Task: estimate the r²SCAN+U result for CrKCl<sub>2</sub>F in P4/mmm, No. 123.
Answer: density of states at the Fermi level 0.043 per eV per atom

Task: estimate the DFT-r2SCAN result for Au<sub>2</sub>Y<sub>6</sub>Se in P2<sub>1</sub>/c, No. 14.
Answer: density of states at the Fermi level 0.76 per eV per atom